Calculated properties

We ran r2SCAN, of the electrons alone, at long wavelengths on orthorhombic SnSc2O5 in Amm2 and found that its refractive index anisotropy (Δn) is 0.056 and its refractive index is 1.968.
When tetragonal BeMgGe2As4 in I-4 (temperature: 300) is calculated with HSE06, the c-axis κl at T = 300 K obtained by solving the BTE at the HSE06 level is 24.95 W/(m·K).
When trigonal V4Al2O9 in P-3c1 is calculated with r2SCAN with independent particles and HSE06's gap, where absorption reaches 1 per μm, the photon energy at α = 1 × 10⁴ cm⁻¹ is 2.34 eV.
When tetragonal TiHf2O6 in P42/mnm is calculated with r²SCAN, the incompressibility is 229 GPa.
When tetragonal strontium chromate in I41/a is calculated with r²SCAN, the volumetric mass density is 4.08 g/cc, the energy relative to competing phases is 14 meV/atom and the cohesive energy is 5.31 eV atom⁻¹. In the lab, SrCrO4 (monoclinic, P21/c) shows a density of 3.895 g/cm³ (288 K).
When YScO3 in Pnma is calculated with r²SCAN, the ε∞ (r2SCAN) is 4.35.
When Rb2CuTaTe4 in Fddd is calculated with strained cells' stresses (r2SCAN+rVV10), the input longitudinal modulus for the AMSET calculation is 26 GPa.
When orthorhombic Pd3BaAs in Imma is calculated with r²SCAN, the magnetic moment per atom is 0.0 μB/atom.
When a tetragonal Ni4ScAs2(110) slab in P42/mnm (non-spin-polarized) is calculated with r²SCAN, the E_surf is 1.5 J m-2.
When orthorhombic Sn2InNa in P212121 (start: r²SCAN) is calculated with G0W0 from r2SCAN, the minimum direct G0W0 band gap (r2SCAN starting point) is 0.72 eV and the smallest vertical gap minus band gap by single-shot GW on r2SCAN orbitals is 0.24 eV.
When the (116) surface of YPt5Al2 in I4/mmm is calculated with r²SCAN, the E_vac − EF is 4.5 eV.
When hexagonal Sr3BO3P in P63/mmc is calculated with r2SCAN+rVV10, the r2SCAN-BTE phonon thermal conductivity at 300 K, maximised over all directions is 3.48 W/(m·K).